| formula | symmetry | system | method | remark | result |
|---|---|---|---|---|---|
| Ge(GeH$_3$)(OH)$_2$-GeH$_3$/H2O etch reaction (germanium cluster model, Ge-Ge bond breaking, HF-assisted, aqueous) | - | 3 further explicit waters, etchant at 1 mol/L, direct path with no adduct | LC-ωPBE-D3(BJ)/SMD//B3LYP-D4 | this method missed its lab check | Gibbs free energy of the reactant complex relative to the separated reactants at 25 °C 18.2 kJ mol⁻¹; Gibbs energy of the first transition state relative to the separated reactants (Ge-O forms, Ge-Ge breaks and 3 H transfers, 25 °C) 158.3 kJ/mol; ΔG of the intermediate vs. separated reactants (bond broken, new group bound to the center, 25 °C) 153.4 kJ mol⁻¹; free energy of the second transition state (2 hydrogen transfers) with respect to the isolated reactants at 25 °C 160.6 kJ mol⁻¹; relative free energy of the product complex (PC) at 25 °C, with the sum of the isolated reactants set to zero 11.8 kJ mol⁻¹ |
| SiI + O channel of gas-phase SiOI dissociation | - | - | CCSD(T)//ωB97X-D3(BJ) | not checked against measurements | bond dissociation energy at 0 K 5.60 eV |
| electron-attachment-induced fragmentation of vapor-phase BH$_2$Br into BH$_2$⁻ and neutral Br | - | - | B2GP-PLYP-D3(BJ)//ωB97X-D3(BJ) | not checked against measurements; a ground state's spin is unsure | thermodynamic threshold energy at 0 K 4.32 eV |
| in-plane V_S–V_S complex in freestanding single-layer 2H-WS$_2$ | - | - | HSE06 hybrid DFT | not checked against measurements | E$_{bind}$ (> 0 is attractive) for neutral defects 0.00 eV |
| bare (111) face of Cu | - | one impact of a neutral 5 eV Cl atom, incident along the normal, aimed at a point 0.1 Å from the highest Cu atom, on a line that passes 0.10 Å from Cu at the top and 1.36 Å from Cu 2.1 Å below the top, slab at 0 K | r2SCAN molecular dynamics | the total energy wasn't well conserved; one trajectory, not a mean | final kinetic energy of the remaining atoms after 319 fs 3.01 eV; ΔE$_{pot}$ at end of run (319 fs) -0.40 eV; accumulated damping loss E$_{damp}$ to the surrounding solid at the last time step (t = 319 fs) 2.35 eV |
| diamond cubic Si | - | defect pair of a substitutional carbon impurity and a fluorine interstitial defect, charge +1, C1 but nearly Cs symmetry, local vibrational mode: the 2nd highest of 4 | RPBE at r2SCAN's lattice | - | harmonic mode frequency ω (64-site supercell, Brillouin zone sampled at one point) 617 1/cm |
| low-density amorphous InGaZnO$_4$ (5.53 g/cm³) | - | O atom (bonded to 1 In and 2 Ga; 3.68 Å from the defect) at interstitial H (charge -1; as H on metal; nearest metals Ga at 1.5 Å, Ga at 2.5 Å, Zn at 2.8 Å, Ga at 3.3 Å and Ga at 3.4 Å) | r2SCAN meta-GGA | such values missed their lab check; a learned potential made the glass; usually not the lowest form at this charge; includes a lasting rearrangement of the glass | NQCC C_Q for ¹⁷O 5.46 MHz; electric field gradient asymmetry parameter 0.69 |
| β-SiC | - | silicon-site bismuth, charge +1, no free-carrier scattering, 1e20 defects/cm³, 300 K, relaxation-time approximation | HSE06 (partly with r2SCAN force constants) + T-matrix and Boltzmann transport | the same calculation in r2SCAN missed its lab check on dopants that give free carriers; the defect's scattering is probably a little low; from a small supercell, whose images affect the defect strongly | phonon frequency at 50% thermal conductivity accumulation 7.0 THz; mean free path below which phonons carry 50% of the heat 73 nm |
| c-In$_2$O$_3$ | - | defect pair of indium-site zirconium and a native oxygen interstitial, charge +1, C1 symmetry, local vibrational mode: the 2nd highest of 2, an asymmetric Zr-O-In stretch | RPBE at r2SCAN's lattice | its lab check passed, but had no case like this; may lie within the host's longitudinal optical band | harmonic vibrational wavenumber 650 1/cm |
| clean Si0.5Ge0.5(001)-2×1 | - | band of the Si-H stretch of SiH3 bonded to Si (one mode per cell) at the reacting site after the step SiH4(g) → SiH3* + H* (at the two atoms of one dimer (bare Si and bare Si)), 2.5 nm² cell | GGA-PBEsol | not checked against measurements; the product may have lower forms; rough, from few k-points | infrared intensity per cell, sum of the two in-plane polarizations 74 km/mol |
| InMe3 adsorbed on TiN(111), with a full layer of O in the places of the next N | - | coverage 1.08 per nm², intact | vdW-DF2 | not checked against measurements; an idealized termination; at best metastable, as a reacted form is lower in r2SCAN+rVV10 | adsorbate binding energy E$_b$ (more negative = stronger binding) -0.60 eV |
| alpha-Ga$_2$O$_3$ | - | gallium-site indium, neutral, 1e20 defects/cm³ | HSE06 (partly with r2SCAN force constants) + T-matrix and Boltzmann transport | the same calculation in r2SCAN missed its lab check | ⟨τ$_{ph}$-def⁻¹⟩ at 1.5 THz (IFC perturbation only) 0.15 ns⁻¹; ⟨τ$_{ph}$-def⁻¹⟩ at 2 THz (IFC perturbation only) 0.53 ns⁻¹; ⟨τ$_{ph}$-def⁻¹⟩ at 3 THz (IFC perturbation only) 3.9 ns⁻¹; ⟨τ$_{ph}$-def⁻¹⟩ at 4 THz (IFC perturbation only) 18 ns⁻¹; ⟨τ$_{ph}$-def⁻¹⟩ at 6 THz (IFC perturbation only) 11 ns⁻¹; ⟨τ$_{ph}$-def⁻¹⟩ at 8 THz (IFC perturbation only) 33 ns⁻¹ |
| rutile-phase TiO$_2$ | - | (110) film strained 50% of the way to the lattice of WO2, space group Imma | GGA-PBEsol | not checked against measurements | lowest optical phonon frequency ω(Γ) for the 24-atom cell with no LO-TO correction 59 1/cm; highest optic-mode wavenumber at the Brillouin-zone centre (cell of 24 atoms, LO–TO splitting omitted) 794 1/cm |
| monoclinic ZrO$_2$ | - | defect pair of oxygen-site carbon and a hydrogen interstitial defect, charge -1, at a 4-fold site of O, C1 symmetry, local vibrational mode: the 2nd highest of 2, a bend or wag of H across its bond to C | HSE06 at r2SCAN's lattice | the structure may be metastable in r2SCAN | harmonic vibrational wavenumber 1004 1/cm |
| gaseous SnCl(NMe2) | - | name: chloro(dimethylamido)tin | ωB97M-V//ωB97X-D3(BJ) | a structure keeps a stray imaginary mode | ΔE$_{relax}$ (cation, neutral geometry → cation geometry) -0.52 eV |
| isolated neutral Cl–Y atom pair | - | lowest electronic state found, relative to the separate atoms | scalar-relativistic LDA | not checked against measurements | interaction energy ΔE$_{int}$ at 1.1 Å 79.92 eV; interaction energy ΔE$_{int}$ at 1.2 Å 53.24 eV; interaction energy ΔE$_{int}$ at 1.3 Å 34.80 eV; interaction energy ΔE$_{int}$ at 1.4 Å 21.48 eV; interaction energy ΔE$_{int}$ at 1.5 Å 12.37 eV; interaction energy ΔE$_{int}$ at 1.6 Å 6.047 eV |
| bare Mo(110) | - | N atom (in C6H18N3Ti; bonded to 2 C and Ti) of the adsorbed product of the step Ti(NMe2)4 → Ti(NMe2)3* + NMe2*, coverage 0.89 per nm² | RPBE ΔSCF on r2SCAN+rVV10 geometries | not checked against measurements; the product may have lower forms; the hole is probably overscreened in this small cell | N 1s binding energy shift with respect to N bound to 2 C and one Ti in gas-phase TDMAT (work function of the adsorbate-free surface added) -0.32 eV |
| monoclinic ordered Sc$_{0.125}$Al$_{0.875}$N | Cm | nickel interstitial defect, an ordered alloy | r2SCAN with HSE06 band edges | a lower state may be missing; a charge may not be stable | lowest thermodynamically stable charge state -2 e |
| gas-phase dissociative electron attachment e⁻ + GeCl2(NEt2) → GeCl2⁻ + NEt2 | - | - | PBE0-D3(BJ)//ωB97X-D3(BJ) | not checked against measurements | thermodynamic threshold energy at 0 K -0.25 eV |
| the gas-phase reaction Al(OEt)3 → Al(OEt)2 + OEt | - | - | CCSD(T)//PBE0-D3(BJ) | not checked against measurements | bond-breaking enthalpy at 298 K 484.2 kJ mol⁻¹ |
| a free-standing (010) film of 6 cation layers cut from polar orthorhombic (Pca21) HfO2 | - | polar axis c, with 2 × (O added as a peroxide) on each face per 26 Å² cell | r2SCAN+rVV10 | not checked against measurements | d_1,2 (cation layers numbered from the higher-E$_{vac}$ surface) 2.341 angstrom; d_2,3 (cation layers numbered from the higher-E$_{vac}$ surface) 2.684 angstrom; d_3,4 (cation layers numbered from the higher-E$_{vac}$ surface) 2.335 angstrom; d_4,5 (cation layers numbered from the higher-E$_{vac}$ surface) 2.674 angstrom; d_5,6 (cation layers numbered from the higher-E$_{vac}$ surface) 2.424 angstrom |
| α-cristobalite SiO$_2$(101) surface with 4.9 single silanol groups per nm² | - | Si atom (in C4H11NSi; bonded to N and 2 C, and to O of the surface) of the adsorbed product of the step O-SiMe2(NMe2)* + H → O-SiMe2(NMeCH2)* + H2 (earlier: SiMe2(NMe2)2 binds at O-H and loses NMe2 as HNMe2), coverage 0.61 per nm² | r2SCAN on r2SCAN+rVV10 geometries | the product may have lower forms | ground-state partial charge on Si from Bader analysis 2.97 e; Bader atomic charge q(Si) in the core-hole final state, hole charge counted 2.47 e; ΔN$_{Bader}$ of the adsorbate (core-hole state minus ground state, overestimates charge transfer) 0.20 |
| wurtzite AlN co-doped with Ca (8.33% of cation sites) and Hf (8.33% of cation sites) | - | (0001) film at +3% biaxial strain, one quasi-random Al40Ca4Hf4N48 cell, single domain | GGA-PBEsol | not checked against measurements | elastic stiffness coefficient c11 (Voigt notation) 275 GPa; elastic stiffness coefficient c12 (Voigt notation) 108 GPa; elastic stiffness coefficient c13 (Voigt notation) 111 GPa; elastic stiffness coefficient c33 (Voigt notation) 191 GPa; elastic stiffness coefficient c44 (Voigt notation) 107 GPa |
| gaseous VOCl | - | name: chlorooxovanadium | ωB97M-V without VV10//ωB97X-D3(BJ) | - | total dipole moment 2.79 D |
| orthorhombic NiYSi | Pnma | r2SCAN structure, axes b < a < c | r2SCAN + Boltzmann transport with a constant mean free path | not checked against measurements | three-axis-averaged transverse orbital Δρ/ρ(0) at Bℓ = 100 T nm (ℓ the mean free path) 2.3 %; three-axis-averaged transverse orbital Δρ/ρ(0) at Bℓ = 1000 T nm (ℓ the mean free path) 49 %; longitudinal orbital magnetoresistance Δρ/ρ at Bℓ = 100 T nm, averaged over three axes 1.3 %; longitudinal orbital magnetoresistance Δρ/ρ at Bℓ = 1000 T nm, averaged over three axes 23 % |
| wurtzite Al0.83Sc0.17N with Ga on 33.3% of the cation sites | - | stress-free, one quasi-random Al24Ga16Sc8N48 cell, single domain | DFT-LDA | not checked against measurements | elastic stiffness coefficient c11 (Voigt notation) 334 GPa; elastic stiffness coefficient c12 (Voigt notation) 147 GPa; elastic stiffness coefficient c13 (Voigt notation) 126 GPa; elastic stiffness coefficient c33 (Voigt notation) 298 GPa; elastic stiffness coefficient c44 (Voigt notation) 94 GPa |
| amorphous oxide with a metal composition of In:Ga:Zn = 2:1:3 | - | 90 O atoms, defect-free, quenched sample 2 | HSE06 on r2SCAN geometries | such values missed their lab check; a learned potential made the glass | site-averaged absolute value of C_Q for ¹⁷O (all O sites) 3.33 MHz; average magnitude of C_Q(¹⁷O) for the 27 O atoms bonded to 3 metals 4.48 MHz; average magnitude of C_Q(¹⁷O) for the 63 O atoms bonded to 4 metals 2.84 MHz |
| amorphous oxide with a metal composition of In:Ga:Zn = 1:2:1 | - | O atom (neighbours Ga at 1.92 Å (which has 4 O), Ga at 1.94 Å (4 O), In at 2.34 Å (5 O), In at 2.38 Å (6 O); 3.14 Å from the defect) at an O vacancy holding two H (charge +1; as H2; the missing O was bonded to 1 In, 1 Ga and 1 Zn; nearest metals Ga at 2.0 Å, Zn at 2.0 Å, In at 2.9 Å, Ga at 3.1 Å and Ga at 3.2 Å) | HSE06 on r2SCAN geometries | not checked against measurements; a learned potential made the glass; this form is never the stable one in HSE06 | Fermi contact coupling A$_{iso}$ of ¹⁷O -31.2 MHz; oxygen-17 principal hyperfine parameter A of smallest magnitude -21.6 MHz; ¹⁷O HFC tensor principal value of intermediate magnitude -21.8 MHz; ¹⁷O hyperfine principal value (largest in magnitude) -50.2 MHz |
| wurtzite AlN with Sc on 33.3% of the cation sites | - | (0001) film at -2% biaxial strain, one quasi-random Al32Sc16N48 cell, uniform polarization reversal through the layered hexagonal structure | HSE06 on r2SCAN+rVV10 geometries | - | calculated energy gap (at the transition state) 2.53 eV |
| interstitial N at the coincidence interface of tetragonal MoSi2(110) with N-terminated WC-type TaN(0001) | - | one solute atom per 0.71 nm², matched at 4:9 surface cells, rotated by 0.1°, TaN strained by 2.8% and 2.5% | RPBE | the same calculation in r2SCAN missed its lab check; an idealized interface, with no sites tried inside the TaN; the fracture surfaces are metastable | Rice-Wang embrittlement energy per solute atom, signed negative for embrittlers and positive for cohesion enhancers, solute ending up on the TaN fracture surface 1.31 eV |
| monoclinic (P21/c) HfO2 with Cd on 6.25% of the cation sites and compensating vacancies on 3.12% of the O sites | - | stress-free, one quasi-random Hf30Cd2O62 cell | HSE06 hybrid DFT | - | average clamped static dielectric constant 16.9; smallest eigenvalue of the static ε$_r$ tensor at zero strain change 14.7; middle eigenvalue of the static dielectric tensor at fixed strain 17.4; greatest principal value of the static relative permittivity tensor at zero strain change 18.5 |
| amorphous oxide with a metal composition of In:Ga:Zn = 2:1:2 | - | O atom (bonded to 3 In and 1 Zn; 2.65 Å from the defect) at an O vacancy holding two H (charge +2; as one H on metal and a hydroxyl; the missing O was bonded to 3 In and 1 Ga; nearest metals Ga at 1.8 Å, In at 2.3 Å, In at 2.5 Å, In at 2.5 Å and Ga at 3.6 Å) | r2SCAN meta-GGA | such values missed their lab check; a learned potential made the glass | NQCC C_Q for ¹⁷O -1.53 MHz; electric field gradient asymmetry parameter 0.79 |